First-principles data

According to hybrid DFT (HSE06), tetragonal Zn<sub>2</sub>CoY<sub>3</sub> (space group P4/mmm, no. 123) has a c<sub>13</sub> of 45.09 GPa, a c<sub>33</sub> of 96.37 GPa, a c<sub>44</sub> of 52.13 GPa, a highest spin magnetic moment among all atomic sites of 1.734 μB, a Poisson's ratio (Hill) of 0.233 and a longitudinal wave speed c<sub>L</sub> in a polycrystal of 4.540 km/s.

At the optB88-vdW level, Cl3Cs2F2Zn (space group Amm2, orthorhombic) shows a formation energy of -2.10 eV atom⁻¹.

According to r²SCAN+D3(BJ)-ATM, tetragonal BiCs<sub>2</sub>OF<sub>5</sub> (space group I4mm, no. 107) (remark: without LO-TO splitting) has a highest-frequency Γ mode without LO–TO splitting of 687 cm^-1.

At the DFT-PBEsol level, Zn7Se6Te (space group Imm2) shows a formation energy of -0.62 eV atom⁻¹.